Within rVV10, Ti2PtSe6 (space group C2/m) is found to have a ΔHf of -0.79 eV/atom.
Sn3YN4 (space group P6_3/mmc, No. 194) was studied in BEEF-vdW, where its ΔHf equals 0.00 eV/atom.
WY6Se12 (space group R-3, No. 148) was studied in r2SCAN+rVV10 (remark: doubtful: it includes the strain energy of another functional's geometry), where its ΔHf equals -1.68 eV/atom.
Within PET-OMat-S (machine-learned potential), Sn6ScCa (space group P4/mmm, No. 123) is found to have a ΔHf of -0.34 eV/atom.
SnZrSSe3 (space group Cm, No. 8) was studied in rev-vdW-DF2, where its ΔHf equals -0.85 eV/atom.
Within PET-OMAD-S (machine-learned potential), CuMo (space group Pmma, No. 51) is found to have a ΔHf of 0.23 eV/atom.
Within DFT (PBEsol), Cu3LiNa2Si6 (space group R32, No. 155) is found to have a ΔHf of 0.24 eV/atom.
Al7P3AsSb3 (space group Imm2, No. 44) was studied in PET-OMAD-S (machine-learned potential), where its ΔHf equals -0.13 eV/atom.
Within PET-OMAD-S (machine-learned potential), ordered InP0.25As0.75 (space group Amm2, No. 38) is found to have a ΔHf of -0.20 eV/atom.
Within PET-OMat-S (machine-learned potential), Sn2PdGd (space group P4/nmm, No. 129) is found to have a ΔHf of -0.68 eV/atom.
Within MACE-MPA-0 (machine-learned potential), Ta12Os3Ir (space group I4/mmm) is found to have a ΔHf of -0.29 eV/atom.
Within AM05, In4AuLiLa2 (space group Amm2, No. 38) (remark: doubtful: it includes the strain energy of another functional's geometry) is found to have a ΔHf of -0.50 eV/atom.
Mn2NiGa3 (space group P4/mmm) was studied in LAK (remark: doubtful: it includes the strain energy of another functional's geometry), where its ΔHf equals -0.13 eV/atom.
NiAs-type BiPt was studied in DFT (PBEsol), where its ΔHf equals -0.26 eV/atom.
Within DFT-LDA, MnVZr2Ge2 (space group P-4m2, No. 115) is found to have a ΔHf of -0.66 eV/atom.
Ta2Sn3S2Se8 (space group P3m1) was studied in r2SCAN+rVV10, where its ΔHf equals -0.62 eV/atom.